Simulation summary

With HSE, we obtain for a N-on-O substitution adjacent to a Hf-on-La substitution in hexagonal La₂O₃ (charge +1, spin 1/2, on the O site with 6 La at a mean 2.73 Å, about C1 symmetry, nucleus: N with 1 Hf at 2.32 Å, 1 O at 2.63 Å and 5 La at 2.65 to 3.28 Å, part of the defect and with the most spin) (remark: this charge is never the stable one) a ¹⁴N HFC principal value Aii (lowest in magnitude) of -18.3 MHz, a nitrogen-14 hyperfine interaction tensor eigenvalue with the middle absolute value of -19.1 MHz, a largest-magnitude principal value of the ¹⁴N hyperfine tensor of 88.3 MHz and a core spin-polarisation contribution to the ¹⁴N Fermi contact term of -37.3 MHz.
Calculations on an Os-on-Si substitution in beta-Si₃N₄ (charge +2, spin 1, about Cs symmetry, nucleus: N with 2 Si at 1.80 Å and 1 Os at 1.89 Å, 1.89 Å from the atom with the most spin) with HSE (remark: the ground state is unsure) yield a ¹⁴N HFC principal value Aii (lowest in magnitude) of -1.93 MHz, a nitrogen-14 hyperfine interaction tensor eigenvalue with the middle absolute value of -4.21 MHz, a largest-magnitude principal value of the ¹⁴N hyperfine tensor of 14.8 MHz and a core spin-polarisation contribution to the ¹⁴N Fermi contact term of -6.60 MHz.
Calculations on Zn on Al's site next to a vacancy of N in wurtzite AlN [P63mc] (charge -1, spin 1/2, about Cs symmetry, nucleus: N with 4 Al at 1.87 to 1.89 Å, 1.88 Å from the atom with the most spin) with HSE yield a ¹⁴N HFC principal value Aii (lowest in magnitude) of 19.5 MHz, a nitrogen-14 hyperfine interaction tensor eigenvalue with the middle absolute value of 19.8 MHz, a largest-magnitude principal value of the ¹⁴N hyperfine tensor of 26.3 MHz and a core spin-polarisation contribution to the ¹⁴N Fermi contact term of -1.73 MHz.
With HSE, we obtain for a Sn-on-Ga substitution adjacent to a Fe-on-Ga substitution in GaN (charge 0, spin 2, about Cs symmetry, nucleus: N with 2 Ga at 1.92 Å, 1 Sn at 2.00 Å and 1 Fe at 2.10 Å, 2.1 Å from the atom with the most spin) a ¹⁴N HFC principal value Aii (lowest in magnitude) of 3.41 MHz, a nitrogen-14 hyperfine interaction tensor eigenvalue with the middle absolute value of 3.85 MHz, a largest-magnitude principal value of the ¹⁴N hyperfine tensor of 5.41 MHz and a core spin-polarisation contribution to the ¹⁴N Fermi contact term of -0.33 MHz.
Calculations on a Be-on-B substitution adjacent to B on the N site in h-BN [P6₃/mmc] (at the measured lattice, charge 0, spin 1/2, about Cs symmetry, nucleus: N with 3 B at 1.44 to 1.45 Å, 3.33 Å from the atom with the most spin, mean of 2 alike) with HSE yield a ¹⁴N HFC principal value Aii (lowest in magnitude) of 1.59 MHz, a nitrogen-14 hyperfine interaction tensor eigenvalue with the middle absolute value of 1.63 MHz, a largest-magnitude principal value of the ¹⁴N hyperfine tensor of 4.00 MHz and a core spin-polarisation contribution to the ¹⁴N Fermi contact term of -0.65 MHz.
With HSE, we obtain for N on O's site next to Y on Zr's site in HfZrO4 [Pc] (polar orthorhombic phase, Hf and Zr in alternate (001) planes, charge +3, spin 1/2, on the O site with 1 Hf and 2 Zr at a mean 2.11 Å, about C1 symmetry, nucleus: N with 2 O at 1.33 to 1.35 Å, 2 Hf at 2.25 to 2.72 Å and 1 Y at 2.35 Å, part of the defect and with the most spin) a ¹⁴N HFC principal value Aii (lowest in magnitude) of -2.81 MHz, a nitrogen-14 hyperfine interaction tensor eigenvalue with the middle absolute value of -4.39 MHz, a largest-magnitude principal value of the ¹⁴N hyperfine tensor of 99.2 MHz and a core spin-polarisation contribution to the ¹⁴N Fermi contact term of -33.6 MHz.
Calculations on a N-on-O substitution adjacent to a Ca-on-Al substitution in sapphire (Al₂O₃) (charge -1, spin 1/2, about C1 symmetry, nucleus: N with 3 Al at 1.86 to 1.96 Å and 1 Ca at 2.31 Å, part of the defect and with the most spin) with HSE yield a ¹⁴N HFC principal value Aii (lowest in magnitude) of -18.0 MHz, a nitrogen-14 hyperfine interaction tensor eigenvalue with the middle absolute value of -18.3 MHz, a largest-magnitude principal value of the ¹⁴N hyperfine tensor of 100 MHz and a core spin-polarisation contribution to the ¹⁴N Fermi contact term of -38.7 MHz.